## glassy InGaZnO₄, In atom (bonded to 5 O at 2.04 to 2.41 Å), defect-free, quenched sample 2
HSE06 on r2SCAN geometries results
remark: such values missed their lab check, which had only other elements; a learned potential made the glass; the sign means little, as η is near 1
C_Q (e²qQ/h) of ¹¹⁵In: -215 MHz

## amorphous In-Ga-Zn oxide (In:Ga:Zn = 3:2:1), In atom (bonded to 5 O; to 6 O without the defect; 3.00 Å from the defect) at interstitial H (charge -1; as a hydroxyl; nearest metals Ga at 2.4 Å, Zn at 2.6 Å, In at 2.7 Å, Ga at 2.8 Å and In at 2.9 Å)
HSE06 on r2SCAN geometries results
remark: such values missed their lab check, which had only other elements; a learned potential made the glass; it may ionize in a larger cell; metals trap two of the electrons, and in HSE06 such forms are almost never as stable as charge +1
C_Q (e²qQ/h) of ¹¹⁵In: -183 MHz

## glassy In₂O₃, In atom (bonded to 6 O; 2.74 Å from the defect) at interstitial H (charge -1; as a hydroxyl; nearest metals In at 2.3 Å, In at 2.6 Å, In at 2.7 Å, In at 2.8 Å and In at 3.0 Å)
HSE06 on r2SCAN geometries results
remark: such values missed their lab check, which had only other elements; a learned potential made the glass; it may ionize in a larger cell; metals trap two of the electrons, and in HSE06 such forms are almost never as stable as charge +1; includes a lasting rearrangement of the glass
C_Q (e²qQ/h) of ¹¹⁵In: 339 MHz

## amorphous oxide with a metal composition of In:Ga:Zn = 2:1:1, In atom (bonded to 6 O; 3.91 Å from the defect) at an O vacancy (charge 0; the missing O was bonded to 1 In, 1 Ga and 1 Zn; nearest metals Ga at 1.4 Å, In at 1.8 Å, Zn at 2.0 Å, In at 3.6 Å and In at 3.8 Å)
HSE06 on r2SCAN geometries results
remark: such values missed their lab check, which had only other elements; a learned potential made the glass
C_Q (e²qQ/h) of ¹¹⁵In: -113 MHz

## amorphous ternary oxide containing indium and zinc in a mole ratio of 1 to 1, In atom (bonded to 5 O; 3.89 Å from the defect) at an O vacancy holding one H (charge +1; as H on metal; the missing O was bonded to 1 In and 3 Zn; nearest metals Zn at 1.9 Å, Zn at 2.0 Å, Zn at 2.2 Å, In at 2.4 Å and Zn at 3.0 Å)
LAK on r2SCAN geometries results
remark: such values missed their lab check, which had only other elements; a learned potential made the glass
C_Q (e²qQ/h) of ¹¹⁵In: 164 MHz

## amorphous In-Ga oxide (In:Ga = 1:1), In atom (bonded to 6 O; to 7 O without the defect; 2.24 Å from the defect) at an O vacancy (charge +2; the missing O was bonded to 4 In; nearest metals In at 2.1 Å, In at 2.2 Å, In at 2.5 Å, In at 2.7 Å and Ga at 3.7 Å)
LAK on r2SCAN geometries results
remark: such values missed their lab check, which had only other elements; a learned potential made the glass
C_Q (e²qQ/h) of ¹¹⁵In: -81 MHz

## amorphous oxide with a metal composition of In:Ga:Zn = 3:1:1, In atom (bonded to 5 O at 2.02 to 2.48 Å), defect-free, quenched sample 4
LAK on r2SCAN geometries results
remark: such values missed their lab check, which had only other elements; a learned potential made the glass
C_Q (e²qQ/h) of ¹¹⁵In: -259 MHz

## amorphous oxide with a metal composition of In:Ga:Zn = 4:2:3, In atom (bonded to 4 O at 2.04 to 2.10 Å), defect-free, quenched sample 6
LAK on r2SCAN geometries results
remark: such values missed their lab check, which had only other elements; a learned potential made the glass
C_Q (e²qQ/h) of ¹¹⁵In: 168 MHz

## amorphous In-Ga-Zn oxide (In:Ga:Zn = 3:1:2), In atom (bonded to 5 O at 2.02 to 2.30 Å), defect-free, quenched sample 1
r2SCAN meta-GGA results
remark: such values missed their lab check, which had only other elements; a learned potential made the glass
C_Q (e²qQ/h) of ¹¹⁵In: -252 MHz
asymmetry ηQ of the quadrupole coupling tensor: 0.61

## amorphous In-Ga-Zn oxide (In:Ga:Zn = 4:1:1), In atom (bonded to 5 O; 3.54 Å from the defect) at interstitial H (charge -1; as a hydroxyl; nearest metals Ga at 2.5 Å, Zn at 2.7 Å, In at 2.7 Å, Zn at 3.1 Å and In at 3.2 Å)
r2SCAN meta-GGA results
remark: such values missed their lab check, which had only other elements; a learned potential made the glass; it may ionize in a larger cell; metals trap two of the electrons, and in HSE06 such forms are almost never as stable as charge +1
C_Q (e²qQ/h) of ¹¹⁵In: -238 MHz
asymmetry ηQ of the quadrupole coupling tensor: 0.84

## amorphous oxide with a metal composition of In:Ga:Zn = 2:2:1, In atom (bonded to 5 O at 2.04 to 2.19 Å), defect-free, quenched sample 7
HSE06 on r2SCAN geometries results
remark: such values missed their lab check, which had only other elements; a learned potential made the glass; the sign means little, as η is near 1
C_Q (e²qQ/h) of ¹¹⁵In: -312 MHz

## amorphous oxide with a metal composition of In:Ga:Zn = 10:1:1, In atom (bonded to 6 O at 2.15 to 2.32 Å), defect-free, quenched sample 3
HSE06 on r2SCAN geometries results
remark: such values missed their lab check, which had only other elements; a learned potential made the glass
C_Q (e²qQ/h) of ¹¹⁵In: 85 MHz

## amorphous ternary oxide containing indium and gallium in a mole ratio of 3 to 1, In atom (bonded to 6 O; 2.89 Å from the defect) at an O vacancy holding two H (charge +2; as one H on metal and a hydroxyl; the missing O was bonded to 1 In and 2 Ga; nearest metals In at 1.8 Å, Ga at 1.8 Å, Ga at 2.7 Å, Ga at 2.9 Å and Ga at 3.5 Å)
r2SCAN meta-GGA results
remark: such values missed their lab check, which had only other elements; a learned potential made the glass
C_Q (e²qQ/h) of ¹¹⁵In: -115 MHz
asymmetry ηQ of the quadrupole coupling tensor: 0.76